When a full inhibitor layer of trimethylamine (bound by NMe3 → NMe3*) on amorphous HfO2 with 6.7×10¹⁴ OH/cm² (supercell area 1.19 nm², surface density 1.7 molecules per nm²) is calculated with optB88-vdW//r²SCAN+rVV10 (remark: r2SCAN+rVV10 missed its lab check on layers' densities and losses; one more molecule would fit; one patch of a glass that a learned potential made; this layer may not form), the average reaction energy per molecule is -0.98 eV and the ΔE for re-adding the most weakly bound molecule to the layer is -0.76 eV. When a full inhibitor layer of butyltrihydroxysilane (bound by Si(nBu)(OH)3 + H* → SiC4H11O2* + H2O) on amorphous SiO2 with 4.1×10¹⁴ OH/cm² (supercell area 1.45 nm², surface density 2.8 molecules per nm²) is calculated with ωB97M-V//r²SCAN+rVV10 (remark: r2SCAN+rVV10 missed its lab check on layers' densities and losses; one patch of a glass that a learned potential made; the slab has a lower form), the average reaction energy per molecule is -0.89 eV and the ΔE for re-adding the most weakly bound molecule to the layer is -0.98 eV. When a full inhibitor layer of methanethiol (bound by MeSH → CH3S* + ½ H2) on bare Mo(110) (1.54 nm² cell, 7.8 molecules per nm²) is calculated with optB88-vdW//r²SCAN+rVV10 (remark: r2SCAN+rVV10 missed its lab check on layers' densities and losses; its electronic state is in doubt), the average reaction energy per molecule is -2.05 eV and the ΔE for re-adding the most weakly bound molecule to the layer is -1.35 eV. We ran rev-vdW-DF2//r²SCAN+rVV10 on a full inhibitor layer of pyrrole (bound by pyrrole → C4H4N* + ½ H2) on bare W(110) slab (supercell area 1.48 nm², surface density 4.7 molecules per nm²) (remark: r2SCAN+rVV10 missed its lab check on layers' densities and losses; the full layer is unfavourable at 200 °C and 100 Pa) and found that its average reaction energy per molecule is -1.17 eV and its ΔE for re-adding the most weakly bound molecule to the layer is -0.31 eV. We ran RPBE//r²SCAN+rVV10 on a full inhibitor layer of aniline (bound by aniline → C6H6N* + ½ H2) on bare Cu(110) slab (supercell area 1.08 nm², surface density 3.7 molecules per nm²) (remark: r2SCAN+rVV10 missed its lab check on layers' densities and losses) and found that its average reaction energy per molecule is 0.51 eV and its ΔE for re-adding the most weakly bound molecule to the layer is 0.59 eV. When a full inhibitor layer of 1-hexyne (bound by BuCCH + H* → C6H11*) on amorphous Al2O3 with 7.2×10¹⁴ OH/cm² (supercell area 1.11 nm², surface density 3.6 molecules per nm²) is calculated with HSE06-D3(BJ)//r²SCAN+rVV10 (remark: r2SCAN+rVV10 missed its lab check on layers' densities and losses; one patch of a glass that a learned potential made; sensitive to the site; the slab has a lower form; this layer may not form), the average reaction energy per molecule is -2.03 eV and the ΔE for re-adding the most weakly bound molecule to the layer is -1.86 eV. When a full inhibitor layer of dichlorodimethylsilane (bound by SiMe2Cl2 + H* → SiC2H6Cl* + HCl) on NH2/NH-terminated amorphous Si3N4 (4.3 NH2/nm², 4.3 NH/nm²) (supercell area 1.16 nm², surface density 2.6 molecules per nm²) is calculated with rev-vdW-DF2//r²SCAN+rVV10 (remark: r2SCAN+rVV10 missed its lab check on layers' densities and losses; one patch of a glass that a learned potential made; the slab has a lower form), the average reaction energy per molecule is 0.04 eV and the ΔE for re-adding the most weakly bound molecule to the layer is 0.22 eV. When a full inhibitor layer of pyridine (bound by pyridine → C5H4N* + ½ H2) on bare TiN(100) (1.78 nm² cell, 4.5 molecules per nm²) is calculated with r²SCAN+rVV10 (remark: this method missed its lab check on layers' densities and losses; its electronic state is in doubt), the average reaction energy per molecule is -0.82 eV and the ΔE for re-adding the most weakly bound molecule to the layer is -0.57 eV. We ran r²SCAN+rVV10 on a full inhibitor layer of hexafluoroacetylacetone (enol) (bound by Hhfac → C5HO2F6* + ½ H2) on bare Ru(0001) (1.57 nm² cell, 2.5 molecules per nm²) (remark: this method missed its lab check on layers' densities and losses) and found that its average reaction energy per molecule is -2.23 eV and its ΔE for re-adding the most weakly bound molecule to the layer is -1.80 eV.